First-principles data

TiTaN₂ in P6₃/mmc, #194 / r2SCAN / maximum local moment m_max: 0.28 μB / saturation magnetisation μ_0M_s: 0.13 T / modulus of the electron spin polarization P(E_F): 5 % / energy gain of the FM state over the most stable alternative spin configuration: 3 meV per magnetic atom
SrBiCuOSe₂ in P2₁/m, #11 / HSE06 / calculated direct gap E_g^dir: 2.05 eV